{"formula": "15R-zinc(II) sulfide", "case": "+2.4% uniaxial strain along [11-20]", "xc": "DFT-HSE06", "calculated lowest direct band-gap energy E_dir [eV]": 3.344, "experimental value": "unstrained ZnS (sphalerite, F-43m): band gap 3.6 eV (at Γ)"}
{"formula": "Sc2InGaN4", "sg": "C2/m", "xc": "DFT-HSE06", "calculated lowest direct band-gap energy E_dir [eV]": 3.025}
{"formula": "zincblende aluminum antimonide", "case": "+2.4% biaxial strain in the (110) plane, other dimensions held", "xc": "rSCAN", "calculated lowest direct band-gap energy E_dir [eV]": 1.444, "experimental value": "unstrained AlSb (zincblende, F-43m): smallest direct gap 2.39 eV (0 K)"}
{"formula": "Y4Se3SCl4", "sg": "Fmm2", "case": "+1.5% shear strain between [100] and [001]", "xc": "HSE06+D3(BJ)", "calculated lowest direct band-gap energy E_dir [eV]": 3.338, "energy difference ΔE with respect to the unstrained lattice [meV atom⁻¹]": 0.149, "shearing stress (τ) [GPa]": 0.119}